r²SCAN + defect scattering theory predicts that a ruthenium-site vacancy adjacent to carbon in an interstitial position in cubic RuAl (ruthenium aluminide) [Pm-3m, cubic] (remark: not checked against measurements) has a residual resistivity per atomic percent in the dilute limit of 9.58 μΩ cm per at.%. r²SCAN+rVV10 gives La,H-codoped t-Hf0.5Zr0.5O2 (P42/nmc) with 3.12% La on the cation sublattice and 1.56% H on the anion sublattice (σ = 0, single SQS configuration, Zr16Hf15LaO63H) (remark: not checked against measurements) a calculated electronic band gap (counting any defect levels) of 4.6 eV.